Task: estimate the GGA-PBEsol result for the rutile ruthenium dioxide (001) surface (7.7 Å thin film).
Answer: surface energy 2.0 J/m2

Task: estimate the HSEsol result for ordered Sn0.5Ge0.25Si0.25 (R3m).
Answer: calculated band gap 0.5 eV

Q: What does SevenNet-0 (machine-learned potential) give for the Co3Pt (111) surface (Pm-3m) (8.3 Å thin film)?
A: The surface energy is 1.5 J/m2.

Q: What does PBE+D3(BJ) give for a two-dimensional crystal of ScSbSe2Te (R3m) (number of layers: 1)?
A: The formation energy is -0.8 eV/atom.

Task: estimate the HSE06@PBE result for ZrOTe (P213).
Answer: calculated band gap 2.2 eV

Q: What does GGA-PBEsol give for the (110) facet of TaTe4 (tantalum tetratelluride) (P4/mcc) (9.2 Å thin film)?
A: The surface energy is 0.2 J/m2.

Task: estimate the DFT-LDA result for the Al4SiO8 (001) surface (C2/m) (7.4 Å thin film).
Answer: ionization potential 6.9 eV

Q: What does GGA-PBE give for the ordered Sn0.25Si0.25Ge0.5 (11-20) surface (R3m) (H-terminated 4.2 Å slab)?
A: The ionization potential is 5.0 eV.

Q: What does GGA-PBEsol give for an aluminum dopant on a germanium site (site 2 of 2) in Ge5HfN8 (I-4) (1-in-10 replacement)?
A: The lattice constant a is 6.962 Å, the lattice constant c is 6.913 Å, the mean distance from the doped site to its 4 nearest neighbours is 1.912 Å and the change in volume per atom is 0.236 %.

Q: What does PBEsol+D3 give for Ge3Sn2SiN8 (Pm)?
A: The energy of mixing from Ge3Si3N8 and Ge3Sn3N8 in the Pm structure is 17.47 meV/atom.

Q: What does r²SCAN give for a neutral oxygen-site vacancy (site 1 of 3) in ordered Mg0.2Zn0.8O (R-3m) (40-atom cell, chemical potentials of the pure elements)?
A: The formation energy is 5.8 eV.

Q: What does GGA-PBEsol give for the ordered Ge0.25Si0.75 (001) surface (Cmcm) (H-terminated 5.9 Å slab)?
A: The calculated smallest direct gap is 1.421 eV.

Task: estimate the GFN1-xTB (tight binding) result for a phosphorus dopant on a silicon site (site 4 of 5) in ordered Ge0.375Si0.625 (Pm) (1-in-20 replacement).
Answer: calculated widest gap near the Fermi level 0.288 eV and calculated gap between filled and empty levels 0.000 eV

Task: estimate the CHGNet 0.3.0 (machine-learned potential) result for the RhPt (11-20) surface (R-3m) (9.5 Å thin film).
Answer: surface energy 1.5 J/m2

Task: estimate the DFT-LDA result for Rb4WSeO6 (P3).
Answer: density 4.544 g/cm³, mean distance to the nearest neighbour 2.099 Å, lattice constant a 6.319 Å, lattice constant c 7.403 Å and mean distance from Rb to its 6 nearest neighbours 2.917 Å

Q: What does PET-OMAD-S (machine-learned potential) give for SnSi5 (P3m1) (remark: without LO-TO splitting)?
A: The highest zone-center phonon is 474 cm-1.